Simulation summary

bare, unpassivated (001) surface of the C54 polymorph of TiSi2, Mo atom (bonded to 6 F, and to 2 Si of the surface) of intact adsorbed MoF6, coverage 0.64 per nm²
functional: RPBE ΔSCF on r2SCAN+rVV10 geometries
remark: not checked against measurements; the thin slab distorts; the surface is metastable, as it has a lower form; partly dissociated, with a bond stretched by over 18%; at best metastable, as a reacted form is lower; a bond of the surface opens; less sure for a transition metal in a compound
Mo 3d5/2 CLS relative to Mo coordinated to 6 F in an isolated MoF6 molecule, with the pre-adsorption surface work function added: -10.17 eV

bare NiAl(110) surface, Mo atom (bonded to 6 C) of intact adsorbed Mo(CO)6, coverage 1.08 per nm²
functional: RPBE ΔSCF on r2SCAN+rVV10 geometries
remark: not checked against measurements; at best metastable, as a reacted form is lower; less sure for a transition metal in a compound
vacuum-referenced Mo 3d5/2 binding-energy shift from Mo bonded to 6 C in gas-phase molybdenum hexacarbonyl (using the adsorbate-free surface's work function): -1.52 eV

(-111)-oriented monoclinic HfO2 after surface hydroxylation (2.3 × 10¹⁴ terminal and 2.3 × 10¹⁴ bridging OH groups/cm²), Mo atom (bonded to 6 C) of intact adsorbed Mo(CO)6, coverage 0.76 per nm²
functional: HSE06 ΔSCF on r2SCAN+rVV10 geometries
remark: not checked against measurements; a bond of the surface opens; less sure for a transition metal in a compound
core-level Mo 3d5/2 binding-energy shift (relative to Mo bonded to 6 C in gaseous hexacarbonylmolybdenum): -1.53 eV

clean Cu(111) surface, Mo atom (bonded to 5 Cl, and to 3 Cu of the surface) of intact adsorbed MoCl5, coverage 1.14 per nm²
functional: RPBE ΔSCF on r2SCAN+rVV10 geometries
remark: not checked against measurements; about the mean of a spin-split line; may include a change of magnetic state; less sure for a transition metal in a compound
vacuum-referenced Mo 3d5/2 binding-energy shift from Mo bonded to 6 C in gas-phase molybdenum hexacarbonyl (using the adsorbate-free surface's work function): -1.64 eV